First-principles data

| crystal | system | method | remark | result |
|---|---|---|---|---|
| low-density amorphous structure of InGaZnO4 at 5.53 grams per cubic centimetre | O atom (neighbours Ga at 1.90 Å (which has 4 O), Ga at 1.95 Å (4 O), Zn at 2.09 Å (4 O), In at 2.31 Å (4 O); 2.86 Å from the defect) at an O vacancy (charge +2; the missing O was bonded to 1 In and 2 Ga; nearest metals In at 2.1 Å, Ga at 2.6 Å, Ga at 2.6 Å, In at 3.3 Å and Zn at 3.4 Å) | LAK ΔSCF on r2SCAN geometries | not checked against measurements; a learned potential made the glass; without the cell's charged background, about 0.2 eV higher per unit of positive charge | core-electron binding energy shift ΔCEBE of O 1s from the O mean in the defect-free film 1.44 eV |
| α-cristobalite SiO2(101) surface with 4.9 single silanol groups per nm² | O atom (in Cl3MoO; bonded to Mo) of the adsorbed product of the step O-H* + MoOCl4 → O-MoOCl3* + HCl, coverage 0.61 per nm² | r2SCAN ΔSCF on r2SCAN+rVV10 geometries | not checked against measurements; the product may have lower forms; less sure, as electrons probably drifted into a level that the hole pulls down | ΔEB(O 1s) relative to Mo-bonded O in MoOCl4 gas -0.68 eV; O 1s core-level shift minus its initial-state part, relative to O bonded to Mo in gas-phase MoOCl4 -0.72 eV |